Simulation summary

| crystal | space group | system | theory | remark | vt (polycrystal) [km/s] | θD^el [K] |
|---|---|---|---|---|---|---|
| Al4P3As | R3m, #160 | - | GGA-PBEsol | - | 4.024 | 483.3 |
| Ga2AlAs3 | Cm, #8 | - | MACE-MPA-0 (machine-learned potential) | - | 2.668 | 309.2 |
| Gd4BiSbN4 | P4/mmm, #123 | same cell size and shape as Gd4BiSbO4 | GGA-PBEsol | - | 1.524 | 187.9 |
| Ca2FeN2 | C2/m, #12 | - | GGA-PBEsol | not the ground state | 3.559 | 480.9 |
| CrAg3Te4 | Ima2, #46 | - | PET-OMat-S (machine-learned potential) | - | 1.031 | 113.0 |
| Gd6Cu2ZnAg3 | I4mm, #107 | - | r²SCAN | - | 1.607 | 188.9 |
| Cu2Cr3SbS8 | R-3m, #166 | - | GGA-PBEsol | - | 3.063 | 394.4 |
| Sr2Mg2SiGe | Ima2, #46 | - | PET-OMAD-S (machine-learned potential) | - | 2.999 | 335.6 |
| InGa2AlSb4 | P-42m, #111 | - | r²SCAN | - | 2.388 | 252.7 |
| CdHg2ZnS4 | Ama2, #40 | - | SevenNet-0 (machine-learned potential) | - | 1.607 | 184.2 |
| Mn4ZrFe5 | P4/mmm, #123 | under 6 GPa | r²SCAN | - | 2.997 | 414.9 |
| Cu3BrI2 | Imm2, #44 | - | r²SCAN | - | 1.627 | 184.5 |
| Fe5Co3 | I4/mmm, #139 | - | GGA-PBEsol | - | 3.624 | 540.4 |
| Sc4CoCu3 | P4/mmm, #123 | - | GGA-PBEsol | - | 2.836 | 374.4 |
| ScPS2Se2 | P1, #1 | - | HSE | - | 2.081 | 234.1 |
| RuBi2 | Pnnm, #58 | - | GGA-PBEsol | - | 2.209 | 255.4 |